Simulation summary

ωB97M-V//r2SCAN+rVV10 predicts that MoO2Cl2 adsorbed on fluorinated bixbyite Y2O3(111), with 9.3 F per nm² (coverage 0.52 per nm², intact) (remark: not checked against measurements; one of several forms of this termination) has a binding energy to the surface (negative if bound) of -2.19 eV. harmonic transition-state theory on r2SCAN+rVV10//rev-vdW-DF2 predicts that the dissociation of adsorbed NiCl2 into adsorbed NiCl and Cl on Al/Ni-terminated NiAl(110) with 12.8 preadsorbed Al atoms per nm² (supercell area of 0.94 nm²) (remark: the same calculation in rev-vdW-DF2 missed its lab check on clean surfaces' barriers; the surface itself rearranges) has a log10(k_rev/s⁻¹) at 300 °C, per site at unit coverages of 8.4. TASK predicts that interstitial H near the polar-face SiO2/4H-SiC interfaces, model 3 (4.9 Å from interface 1 into the 4H-SiC, Si-face (0001) 4H-SiC in contact with SiO2, 1×C + 1×Si bonds for Q = +1, 3×Si bonds for Q = -1) (remark: one site in one model; the same calculation in HSE06 missed its lab check) has an effective U for charge state 0 of -1.54 eV. r2SCAN on HSE06 geometries gives substitutional Ni in cubic diamond (C) (charge 0, spin 1, about C3v symmetry, nucleus: C with 3 C at 1.49 to 1.52 Å and 1 Ni at 1.76 Å, 1.76 Å from the atom with the most spin, mean of 3 alike) a ∫(ρ↑ − ρ↓) dV over the atom's Voronoi cell of 0.265 electrons. harmonic transition-state theory on rev-vdW-DF2 predicts that the surface reaction CH3CH2I_ads → C2H5_ads + I_ads on Mo(110) with 2.7 × 10¹⁴ cm⁻² of preadsorbed CH2CHCH2 (supercell area of 1.12 nm²) (remark: this method missed its lab check on clean surfaces' barriers; any barrier to entering the layer is left out) has a log10 of the unblocked reaction probability per gas-surface encounter at 300 °C (no blocking by the layer) of 0.0. DFT-HSE06 gives a defect pair of an Al-for-Zr substitution and a Cl-for-O substitution in monoclinic ZrO2 (charge -1, spin 1/2, on the O site with 3 Zr at a mean 2.09 Å, about C1 symmetry, nucleus: Zr with 6 O at 2.11 to 2.29 Å and 1 Cl at 2.52 Å, with the most spin) (remark: hardly checked against measurements for such a metal; much of the isotropic part may be the PAW potential's error; the isotropic part is numerically unsure by about 3 MHz; the orbital term is left out, and may be large; the isotropic part lacks core polarization) a ⁹¹Zr hyperfine interaction tensor eigenvalue closest to zero of 35.2 MHz, an A(⁹¹Zr) principal value (middle in magnitude) of 61.2 MHz and a zirconium-91 principal hyperfine coupling (largest in magnitude) of 76.0 MHz. DFT-r2SCAN gives Ta interstitial in a-W39Si23N38 (atom relaxed after insertion at the largest voids, unweighted mean over sites) (remark: a learned potential made the glass) a QTAIM charge of Ta at the equilibrium position of 1.79 e, a Bader atomic volume of Ta in the relaxed resting position of 13.0 Å3, a μ(Ta) at the equilibrium site of 0 Bohr magnetons and a nearest-neighbor distance of Ta in the relaxed structure of 2.07 Å. r2SCAN molecular dynamics predicts that one impact of a neutral 25 eV Ar atom on hydroxylated α-Al2O3(0001) with 15.3 bridging OH per nm² (θi = 0°, b = 1.44 Å from H at +0.8 Å and 0.95 Å from O at 0 Å relative to the top, T_slab = 0 K, depth positive below the host's top atom and negative above) (remark: one trajectory, not a mean) has a nearest-neighbor distance of the projectile at t = 1.2 fs of 2.98 Å, a nearest-neighbor distance of the projectile at t = 7.1 fs of 2.43 Å, a nearest-neighbor distance of the projectile at t = 13 fs of 1.99 Å, a nearest-neighbor distance of the projectile at t = 19 fs of 1.88 Å, a nearest-neighbor distance of the projectile at t = 22.8 fs of 1.76 Å and a nearest-neighbor distance of the projectile at t = 26.9 fs of 1.70 Å. r2SCAN on HSE06 geometries predicts that a defect pair of a Sr-for-Hf substitution and a Ti-for-Hf substitution in HfZrO4 (Pc) (polar orthorhombic phase, Hf and Zr in alternate (001) planes, charge -1, spin 1/2, about C1 symmetry, nucleus: O with 1 O at 2.07 Å, 2 Zr at 2.15 to 2.40 Å and 2 Hf at 2.16 to 2.27 Å, 2.07 Å from the atom with the most spin) (remark: this charge is never the stable one) has a ¹⁷O NQCC of -5.52 MHz and a ∫(ρ↑ − ρ↓) dV over the atom's Voronoi cell of 0.361 electrons. r2SCAN+rVV10 predicts that the band of the C-C stretch of CH bonded to two C and Ru (mixed with the bend of CH bonded to two C and Ru; the higher in wavenumber of 2 such; 2 modes per cell) at the reacting site after the step O-H* + RuCpEt(CO)2 → O-Ru(C5H5)(CO)2* + C2H6 on alpha-cristobalite SiO2 (101) surface carrying 4.9 × 10¹⁴ single silanols/cm² (1.6 nm² surface cell) (remark: such values missed their lab check in r2SCAN+rVV10; the product may have lower forms) has an intensity-weighted mean harmonic frequency of 1377 1/cm and a harmonic frequency with H replaced by D of 1335 1/cm. r2SCAN+rVV10 predicts that the short-circuited ZrN(111)/wz-Ga0.67Sc0.33N(0001)/ZrN(111) heterostructure with each electrode terminated by its Zr plane (8 cation planes thick, ordered alloy with zigzag chains of the rarer cation, rock-salt ZrN strained to fit the film, single domain, at the interface that the polarization points toward) (remark: not checked against measurements; an interface reacted) has an out-of-plane separation Δz between the film's outermost cations and the electrode's terminating plane of 2.96 Å, a buckling of the first electrode layer of 0.03 Å, an area-normalized Bader charge of the adjacent half-electrode of 13.59 e/nm², a mean QTAIM charge of the outermost N atoms in the film of -1.75 e and a maximum N–cation rumpling at the film's termination (positive for N outward) of 1.97 Å. r2SCAN+rVV10 predicts that the etch step (*Ge)(*GeH)(*Si)Si(OH) + HF(g) + HF(g) → (*Ge)(*GeH)SiF(OH) + *SiH + HF(g) (HF breaking the Si-Si back bond, with a second HF as the proton's relay) on Si0.5Ge0.5(100) fully covered by OH–Si–Ge–H dimers, with the adsorbates on alternating sides of the row (reacting Si initially bonded to O (1.66 Å), Si (2.36 Å), Ge (2.40 Å) and Ge (2.47 Å), breaking the 2.36 Å bond, cell area 1.22 nm²) (remark: one random arrangement of the alloy; the relay never takes the proton) has a ZPE correction to the activation energy from the adsorbed state of -0.17 eV and a change in zero-point energy from the separated reactants to the transition state of 0.00 eV. DFT-r2SCAN gives an O atom (bonded to 1 In and 2 Zn; 3.75 Å from the defect) at an O vacancy (charge 0; the missing O was bonded to 4 Zn; nearest metals Zn at 1.7 Å, Zn at 1.7 Å, Zn at 1.8 Å, Zn at 2.4 Å and Zn at 3.2 Å) in amorphous In-Zn-O with In:Zn = 1:5 (remark: not checked against measurements; a learned potential made the glass; with the core hole its sign may differ) an initial-state O 1s core-level shift (CLS) from the mean O binding energy in the defect-free film of -0.33 eV and an initial-state O 1s core-level shift (CLS) from the same atom's binding energy in the pristine structure of -0.04 eV. r2SCAN+rVV10 gives an individual Cr atom on an uncovered InAs(110) substrate a d_min(adatom–As) at the saddle point of the lowest-energy hopping path of 2.57 Å, a saddle-point height over the outermost atom of the clean surface, lowest-energy hopping path of -0.15 Å, a q_Bader at the saddle point of the easiest hop of 0.70 e and an adatom spin moment magnitude (Hirshfeld) at the lowest-barrier hopping saddle point of 4.16 Bohr magnetons. LAK on r2SCAN geometries predicts that an O atom (bonded to 1 Ga and 2 Zn; 2.95 Å from the defect) at an O vacancy holding two H (charge 0; as two H on metals; the missing O was bonded to 2 Ga and 1 Zn; nearest metals Ga at 1.7 Å, Ga at 2.9 Å, Ga at 3.1 Å, Zn at 3.6 Å and Ga at 3.7 Å) in amorphous Ga-Zn-O with Ga:Zn = 1:1 (remark: such values missed their lab check; a learned potential made the glass; includes a lasting rearrangement of the glass) has a C_Q(¹⁷O) of 4.85 MHz. r2SCAN with half a core hole predicts that an O atom (neighbours In at 2.02 Å (which has 4 O), In at 2.08 Å (5 O), In at 2.32 Å (6 O), In at 2.44 Å (6 O); 2.48 Å from the defect) at an O vacancy (charge +2; the missing O was bonded to 3 In; nearest metals In at 2.3 Å, In at 2.3 Å, In at 2.4 Å, Zn at 3.1 Å and In at 3.6 Å) in amorphous In-Zn-O with In:Zn = 2:1 (1 eV broadening applied, energy calibrant: measured ZnO peak) (remark: such values missed their lab check; a learned potential made the glass) has an oxygen K-edge XAS onset (0.25 Mb cross-section threshold) of 530.68 eV, a normalized first moment of the O K-edge XAS spectrum over 528–548 eV of 538.18 eV, an O K-edge XAS peak position (1st of 2 peaks) of 534.0 eV and an energy of the 2nd of 2 maxima in the oxygen K-edge X-ray absorption spectrum of 539.1 eV. r2SCAN+rVV10 predicts that the 8-formula-unit perovskite BaZrO3 cell containing 2 Y in place of Ba and 1 vacant Ba site (lowest-energy config. found, stress = 0, s.g. Pmm2) (remark: not checked against measurements) has an O contribution to the valence band maximum of 0.96, a fractional contribution of zirconium to the conduction band edge of 0.83, a fractional contribution of oxygen to the conduction band edge of 0.10 and a fractional contribution of barium to the conduction band edge of 0.05. r2SCAN on HSE06 geometries predicts that a defect pair of a Mn-for-Ga substitution and an O-for-N substitution in hexagonal GaN (charge +1, spin 2, about Cs symmetry, nucleus: O with 3 Ga at 1.99 to 2.00 Å and 1 Mn at 2.15 Å, part of the defect, 2.15 Å from the atom with the most spin) (remark: in a test radical the isotropic part was over 25% off the all-electron value) has a ¹⁷O hyperfine coupling (Axx + Ayy + Azz)/3 of -14.9 MHz and a uniaxial hyperfine constant b of the oxygen-17 nucleus (A∥ = a + 2b) of -1.99 MHz. DFT-r2SCAN gives GaAlAs2 in the P-4m2 structure with 12.5% C occupancy of the Ga sublattice (1.4×10²¹ cm⁻³) (ordered alloy, periodically repeated neutral dopants, lattice constants fixed at the undoped r2SCAN values, no SOC) (remark: not checked against measurements; its carriers are neither clearly free nor bound; the conduction band edge is ill-defined) a ΔE of the lowest split CBM level (doped minus undoped) of -0.977 eV, a CB-edge spectral weight in the lowest split level of 30 %, a shift of the second-lowest split CBM level upon doping of -0.095 eV, a Bloch spectral weight of the next-to-lowest level of the split CB edge of 46 %, an energy change from undoped to doped crystal for the third-lowest sublevel of the conduction band minimum of 0.693 eV and a weight of the third-lowest level split from the CBM of 13 %. DFT-HSE06 gives Ni on Si's site in Si2N2O (Cmc21) (net spin 4 μB at charge 0 and 3 μB at charge -1) (remark: the spin is unsure) a ΔQ (0/-1) of 1.11 amu^½ Å and a maximum atomic displacement between charge states 0 and -1 of 0.10 Å. HSE06 ΔSCF on r2SCAN+rVV10 geometries predicts that a surface Hf atom (bonded to 5 O and F, and to N of the adsorbate; 3.3 Å below the adsorbate-free surface's top heavy atom) beside intact adsorbed HfCp(NMe2)3 on amorphous HfO2 with 6.7 F per nm² (coverage 0.84 per nm²) (remark: its lab check passed, but had no case like this; one small patch, and a learned potential made the glass; the surface is metastable, as it has a lower form; less sure for a transition metal in a compound) has a Hf 4f7/2 CLS relative to the substrate component of 0.38 eV. rev-vdW-DF2 predicts that the reaction SiH3Cl* → SiH3* + Cl* on Si-terminated TaSi2(10-12) precovered with 3.9 N(CH3)2 per nm² (1.53 nm² cell) (remark: not checked against measurements; a pose with a barely broken bond is lower; an adsorbed state may be short-lived; the surface itself rearranges; the layer rearranges into a higher form than its reference, and a lower one may exist) has a surface reaction energy ΔE, each adsorbate in its own cell of -0.51 eV. spin-polarized r2SCAN+rVV10 on geometries relaxed without spin gives a short-circuited capacitor of tetragonal P4mm PbTiO3 (001) between a SrO-terminated SrRuO3(001) bottom electrode and an Ag(001) top electrode (17 cation planes, TiO2-terminated, cubic perovskite SrRuO3 and fcc Ag electrodes strained to the film, abrupt single-domain model, P down, away from the top interface) (remark: the same calculation in HSE06 missed its lab check; the top electrode is strained by up to 5.0%; sensitive to the k-mesh; carriers spilled into the film in r2SCAN+rVV10, so barriers and fields reflect a pinned band edge, not the interface) an electron barrier Φe at the interface with negative bound polarization charge of 0.86 eV, an electron barrier height for polarization directed toward the interface of -0.37 eV, a Φp (P pointing away from the interface) of 1.11 eV and a depth of the valence-band maximum below the electrode Fermi level (P toward the interface) of 2.35 eV. RPBE ΔSCF on r2SCAN+rVV10 geometries predicts that a B atom (in B2H5; bonded to 4 H and B) of the adsorbed product of the step B2H6 → H* + B2H5* (B2H6 dissociates at its B-H bond) on bare W(110) surface (0.88 nm⁻² coverage) (remark: not checked against measurements; the product may have lower forms) has a work-function-corrected B 1s BE shift (adsorbate-free surface Φ added) relative to B bonded to 4 H and B in gas-phase B2H6 of -3.67 eV. DFT-r2SCAN predicts that Cd diffusion via vacancies in MoC (P-6m2) (substitutional on the C site, paired with V_C) (remark: this method missed its lab check; an upper bound) has a Q at fixed vacancy concentration of 1.96 eV. optB88-vdW on rev-vdW-DF2 geometries gives an ordered monolayer of the amine C18H39N (R-NH2 → RNH2*, R = octadecyl) on bare Al(111) (4.15 molecules per nm², 2 per cell) (remark: this kind of calculation missed its lab check; such changes were mostly too negative; noisy by about 0.05 eV; a thicker slab binds a little more weakly; its size may be too small, as electrons may leak into the layer) a coating-induced work function change of -2.51 eV. ωB97M-V/SMD//B3LYP-D4 gives the wet-etch reaction in which aqueous HF2⁻ breaks the Si-Si bond of silicon modeled as a SiH2(SiH3)-SiH3 cluster (no explicit water beyond the model, etchant concentration 1 mol·L⁻¹, associative mechanism) (remark: this method missed its lab check; the change with temperature is unreliable; with so few waters the barrier may be far off) a ΔG‡ at 80 °C (maximum rise in G from the reactants or any prior minimum) of 79.5 kJ mol⁻¹ and a log10 k (Eyring, per bond, k in s⁻¹, 80 °C, 1 M etchant) of 1.1. r2SCAN on r2SCAN+rVV10 geometries gives a C atom (in C4F6; bonded to 2 F and 2 C; one of 2 alike) of reacted hexafluorobutadiene (rearranged) on bare anatase TiO2(101) (coverage 0.86 per nm²) (remark: other products may be lower) a ground-state Bader charge of C of 1.31 e, a Bader charge on core-ionised C, counting the hole's positive charge of 0.33 e, an increase in the adsorbate's Bader electron population with the core hole (an overestimate of the charge transfer) of 0.06 and a CLS_max − CLS_min for C 1s over like atoms (initial state) of 0.17 eV. r2SCAN ΔSCF predicts that the metal atom (of those within 4 Å) whose 1s level changes most at an O vacancy (charge +2) in amorphous In-Ga-Zn-O (In:Ga:Zn = 2:1:1) (remark: not checked against measurements; a learned potential made the glass; without the cell's charged background, about 0.2 eV higher per unit of positive charge; some sites aren't minima in HSE06; most sites include a lasting rearrangement of the glass) has an average Zn 2p chemical shift at 12 zinc sites from the mean zinc binding energy in the defect-free film of 0.34 eV, a lowest shift in Zn 2p core-electron binding energy (ΔCEBE) among 12 zinc sites, measured from the zinc mean in the defect-free film of -0.13 eV, a ΔBE(Zn 2p) relative to the Zn mean in the defect-free film (max of 12 Zn sites) of 0.99 eV, a site-averaged Zn 2p CLS in 3-fold oxygen coordination (3 sites, site BE minus mean Zn BE in the defect-free film) of 0.68 eV and a site-averaged Zn 2p CLS in 4-fold oxygen coordination (8 sites, site BE minus mean Zn BE in the defect-free film) of 0.22 eV. r2SCAN on r2SCAN+rVV10 geometries gives reacted HCOOH (split into CHO2 (on Sn) and H (on O)) on SnO2(110) (rutile, clean surface) (0.78 nm⁻² coverage) (remark: other products may be lower) a vacuum level (VL) shift due to the adsorbate, referenced to the adsorbate-free surface of -0.70 eV. DFT-r2SCAN predicts that S bound to the Si vacancy in TiSi2 (Cmcm) (lowest in energy of the symmetry-distinct Si sites, S coordination: 8 Si + 4 Ti, incl. vacancy formation, reference states: gaseous S2 for S, pure element for the removed Si) (remark: not checked against measurements) has a dissolution energy neglecting zero-point vibrations of 0.28 eV and a zero-point-corrected energy of solution ΔE_sol of 0.30 eV. RPBE gives a single Cr adatom at an A step (with a square microfacet) of Ru(0001) (remark: functionals disagree on its spin) a step attachment energy at the ascending step edge, relative to the terrace (negative if bound to the step) of -0.877 eV.